Calculated properties

In2Ga2PAs3 (F-43m) / hybrid DFT (HSE06) / theoretical band gap: 0.7 eV
trigonal TiNiCl₆ (No. 162) / hybrid DFT (HSE06) (remark: doubtful: it includes the strain energy of another functional's geometry) / energy of formation: -1.5 eV per atom